one Zn adatom on free-standing monolayer 1T-PtSe2 with one Pt vacancy (at the transition state for passing through) was studied in r2SCAN+rVV10 (remark: the spin state depends on the k-mesh; the highest hop lies on one face, not in the crossing), where its μ_Zn (Hirshfeld) equals 0.06 μB and its net spin moment equals 0.0 μB.